With r2SCAN ΔSCF, we obtain for Sb on B's site in cubic BAs [F-43m] (charge +2, atom: As with 3 B at 2.05 Å and 1 Sb at 2.46 Å, 2.5 Å from the defect) (remark: such values missed their lab check) an As 3d XPS chemical shift relative to the defect-free host of 1.28 eV, an As 3d initial-state CLS vs. defect-free bulk of 1.41 eV and a final-state contribution to the As 3d core-level shift relative to the perfect crystal of -0.13 eV.
Calculations on an As atom (bonded to 2 Ga at 2.43 to 2.52 Å and 2 In at 2.64 to 2.66 Å; 4.0 Å from the defect's centre; 4.9 Å into the In0.5Ga0.5As from the interface) at an As vacancy (charge +1; 4.8 Å into the In0.5Ga0.5As from the interface) in a stack of Al2O3/In0.5Ga0.5As(001) stack (cation-terminated substrate) with HSE06 ΔSCF (remark: atoms' shifts narrowly missed their lab check; one small model of the interface; the alloy is an ordered stand-in) yield a XPS binding-energy shift of As 3d from the same atom's defect-free value of 0.45 eV.
With HSE06 ΔSCF on r2SCAN geometries, we obtain for an As-for-O substitution (As(O)) in alpha-quartz SiO2 [P3_221, trigonal] (charge +1, atom: As with 2 Si at 2.32 to 2.34 Å and 4 O at 2.64 to 2.96 Å, part of the defect) (remark: such values missed their lab check; the ground state's spin is unsure) an As 3d core-level binding energy shift relative to substitutional As on the Si site in charge state +1 of -3.14 eV.
Calculations on an interstitial Mo atom (Mo(i)) in GaAs (charge 0, atom: As with 4 Ga at 2.44 to 2.51 Å and 1 Mo at 2.86 Å, 2.9 Å from the defect) with PBEsol ΔSCF on r2SCAN geometries (remark: such values missed their lab check; one k-point can split like atoms by about 0.3 eV) yield an As 3d XPS chemical shift relative to the defect-free host of -0.06 eV.